{"compound": "palladium platinum germanide (PdPt6Ge)", "space_group": "Fmmm", "method": "r2SCAN", "interband contribution to ε_2 at 3 eV": 13, "interband contribution to ε_2 at 5 eV": 6.7}
{"compound": "C10H12Br6N4O", "space_group": "Fdd2", "method": "r2SCAN+SOC", "spin-orbit-induced spin splitting in the valence band [meV]": 26, "spin-orbit-induced spin splitting in the conduction band [meV]": 0.00}
{"compound": "GaTeI7", "space_group": "Pc", "method": "r2SCAN+rVV10 shifted to the HSE06 gap", "n(0)": 2.41, "clamped-ion dielectric permittivity ε(∞)": 5.80, "589 nm refractive index": 2.78, "long-wavelength birefringence": 0.113, "589 nm birefringence": 0.182, "direct absorption onset at α = 1 μm⁻¹ [eV]": 2.56}
{"compound": "cadmium iron fluoride (CdFe2F6)", "space_group": "P4_2/mnm", "method": "r2SCAN+U", "closest Fe–F contact distance [Å]": 2.02, "closest Cd–F contact distance [Å]": 2.16}
{"compound": "BaPd2Al2 intermetallic", "space_group": "I4/mmm", "method": "r2SCAN", "closest Pd–Al contact distance [Å]": 2.53, "closest Ba–Pd contact distance [Å]": 3.43}
{"compound": "strontium silver plutonium fluoride (SrAg2PuF8)", "space_group": "Pmmm", "method": "r2SCAN", "V/N [Å³/atom]": 15.4}
{"compound": "YBi2O4Se", "space_group": "P4/mmm", "method": "r2SCAN", "Fermi-level density of states g(E_F) in the presence of SOC [per eV per atom]": 0.23}
{"compound": "Ti2TaSn intermetallic", "space_group": "Cmcm", "method": "r2SCAN", "mean ε2 over 800–2500 nm (interband only, no Drude term)": 38}
{"compound": "PmBr2F", "space_group": "R3m", "method": "r2SCAN+rVV10", "remark": "4f levels left out", "ΔE_hull [meV atom⁻¹]": 0.0, "density [g cm⁻³]": 5.34}
{"compound": "barium cerium oxide (Ba2Ce3O8)", "space_group": "C2/m", "method": "r2SCAN", "V/N [Å³/atom]": 19.2}
{"compound": "Y2Ag15Zn2", "space_group": "R-3m", "method": "r2SCAN", "Fermi-level DOS projected onto Y 4d orbitals (per eV per Y atom)": 1.47, "Fermi-level DOS projected onto Ag 4d orbitals (per eV per Ag atom)": 0.059, "Fermi-level DOS projected onto Zn 3d orbitals (per eV per Zn atom)": 0.004}
{"compound": "InSBr (indium thiobromide)", "space_group": "P2_1/c", "method": "r2SCAN+rVV10", "ΔE_hull [meV atom⁻¹]": 0.0, "cohesive energy of the solid [eV/atom]": 3.28, "density [g cm⁻³]": 4.72}
{"compound": "copper iridium sulfide (CuIr5S8)", "space_group": "F-43m", "method": "r2SCAN", "volume-specific absorption cross-section σ_abs/V of a small sphere in H₂O (400–700 nm) [μm²/μm³]": 9.9, "volume-specific absorption cross-section σ_abs/V of a small sphere in H₂O (700–1350 nm) [μm²/μm³]": 8.0}
{"compound": "Ti2RhZn intermetallic", "space_group": "P4/mmm", "method": "r2SCAN", "V/N [Å³/atom]": 15.0}
{"compound": "AlNi7Sb2As2", "space_group": "I4/mmm", "method": "r2SCAN", "volume-specific absorption cross-section σ_abs/V of a small sphere in H₂O (400–700 nm) [μm²/μm³]": 17, "volume-specific absorption cross-section σ_abs/V of a small sphere in H₂O (700–1350 nm) [μm²/μm³]": 3.2}
{"compound": "NiRhGaAl intermetallic", "space_group": "Pmmm", "method": "r2SCAN", "Bader partial charge averaged over Ni sites [e]": -0.71, "Bader partial charge averaged over Rh sites [e]": -1.59, "Bader partial charge averaged over Ga sites [e]": 0.33, "Bader partial charge averaged over Al sites [e]": 1.97}
{"compound": "Zr6MnCu", "space_group": "I4/mmm", "method": "r2SCAN", "V/N [Å³/atom]": 20.5}
{"compound": "thallium copper ruthenium fluoride (Tl2Cu3RuF12)", "space_group": "C2/m", "method": "r2SCAN", "μ_0M [T]": 0.12}
{"compound": "thallium magnesium tin oxide (Tl2MgSnO6)", "space_group": "R3", "method": "r2SCAN", "valence-band separation E_v1 − E_v2 [eV]": 0.00}
{"compound": "GeF2 (germanium(II) fluoride)", "space_group": "C2/c", "method": "r2SCAN+rVV10", "ΔE_hull [meV atom⁻¹]": 39, "cohesive energy of the solid [eV/atom]": 4.13, "density [g cm⁻³]": 4.00, "experiment": "GeF2 (P212121): cohesive energy 4.19 eV per atom (heats of formation); GeF2 (orthorhombic, P212121): density 3.64 g/cm³ (298 K)"}
{"compound": "K3Tl2GaBr6", "space_group": "C2/m", "method": "r2SCAN+rVV10", "electron DOS effective mass [m₀]": 0.48, "N_c at room temperature [cm⁻³]": 8.3e+18, "gap to the next-higher conduction band [eV]": 0.39, "valence-band hole effective mass [m₀]": 6.1, "m*_DOS,h [m₀]": 9.3, "effective density of states for holes at room temperature [cm⁻³]": 7.1e+20}
{"compound": "Rb2GaAs2", "space_group": "P21/c", "method": "r2SCAN+rVV10", "electron effective mass along a direction 3° from [001] [m₀]": 0.54, "electron mass in a direction 3° away from the perpendicular to the b–c plane [m₀]": 0.84, "electron mass parallel to the b-axis [m₀]": 1.3}
{"compound": "C14H14O3", "space_group": "P-1", "method": "r2SCAN+rVV10", "V/N [Å³/atom]": 8.5}
{"compound": "BaSrPt intermetallic", "space_group": "C2/m", "method": "r2SCAN+rVV10", "Fermi-level DOS projected onto Ba 5d orbitals (per eV per Ba atom)": 0.43, "Fermi-level DOS projected onto Sr 4d orbitals (per eV per Sr atom)": 0.28, "Fermi-level DOS projected onto Pt 5d orbitals (per eV per Pt atom)": 0.036}
{"compound": "GdCrO4 (gadolinium chromate(V))", "space_group": "I4_122", "method": "r2SCAN+U", "electric field gradient (EFG) V_zz at gadolinium nuclei [×10²¹ V/m²]": -3.39, "asymmetry parameter η of the Gd EFG tensor": 0.95, "magnitude of C_Q(Gd) [MHz]": 104, "highest ν_NQR(Gd) [MHz]": 59.5, "electric field gradient (EFG) V_zz at chromium nuclei [×10²¹ V/m²]": 10.4, "asymmetry parameter η of the Cr EFG tensor": 0.25}
{"compound": "Sc6NiSn2", "space_group": "P-62m", "method": "r2SCAN", "Bader partial charge averaged over Sc sites [e]": 1.28, "Bader partial charge averaged over Ni sites [e]": -3.16, "Bader partial charge averaged over Sn sites [e]": -2.27}
{"compound": "Ba3PdAu", "space_group": "Amm2", "method": "r2SCAN", "electric field gradient (EFG) V_zz at palladium nuclei [×10²¹ V/m²]": -4.78, "asymmetry parameter η of the Pd EFG tensor": 0.47, "magnitude of C_Q(Pd) [MHz]": 76.2, "highest ν_NQR(Pd) [MHz]": 22.0}
{"compound": "Mg5Au intermetallic", "space_group": "Cmmm", "method": "r2SCAN", "volume-specific absorption cross-section σ_abs/V of a small sphere in H₂O (400–700 nm) [μm²/μm³]": 6.9, "volume-specific absorption cross-section σ_abs/V of a small sphere in H₂O (700–1350 nm) [μm²/μm³]": 2.4}
{"compound": "C12H8CoN4", "space_group": "C2/c", "method": "r2SCAN+rVV10", "ΔE_hull [meV atom⁻¹]": 239, "cohesive energy of the solid [eV/atom]": 5.34, "density [g cm⁻³]": 1.73}
{"compound": "Ni2IrPd intermetallic", "space_group": "Pmmm", "method": "r2SCAN", "largest local spin moment inside an integration sphere [Bohr magnetons]": 0.75}
{"compound": "C15H13N3O5", "space_group": "P-1", "method": "r2SCAN+rVV10", "hole effective mass at 14° from the b axis [m₀]": 8.8, "hole eff. mass (25° from [101]) [m₀]": 13, "hole eff. mass (19° from [10−1]) [m₀]": 36}
{"compound": "C8H7NO4S", "space_group": "P-1", "method": "r2SCAN+rVV10", "m_e* at 18° from the (010) plane normal [m₀]": 2.6, "electron effective mass along a direction 18° from [001] [m₀]": 12, "electron effective mass along a direction 13° from [100] [m₀]": 14}